DFT results

| Formula | System | Method | Remark | Formation energy relative to 0.5 perovskite SrTiO3 + 0.5 perovskite SrZrO3 [meV per formula unit] |
|---|---|---|---|---|
| SrTiO3–SrZrO3 perovskite superlattice with (001) orientation | 1 and 1 cation planes in turn, stress-free | r²SCAN+rVV10 | not checked against measurements | 72.3 |